Computed values

HSE06 run on tantalum niobium titanium carbide Ta4Nb2TiC7 [Cm, No. 8], neutral C vacancy (site 7 of 7), 42-atom cell, chemical potentials of the pure elements (remark: doubtful: it includes the strain energy of another functional's geometry) finished: defect formation energy = 0.39 eV
r2SCAN+SOC run on Ti2PBi [P63/mmc, No. 194] (remark: doubtful: it includes the strain energy of another functional's geometry) finished: energy of formation = -0.84 eV per atom
HSE06 run on calcium selenate [Cmce, No. 64], S substitutional on Se, 1/4 substitution finished: lattice constant a = 7.187 Å, lattice constant b = 14.41 Å, lattice constant c = 6.345 Å, mean distance from the doped site to its 4 nearest neighbours = 1.477 Å, change in volume per atom = -2.274 %
HSEsol run on Co2AlGe [P4/mmm], neutral Al-on-Co antisite, 32-atom cell finished: density of states within about 0.4 eV of the Fermi level = 0.278 states/eV per atom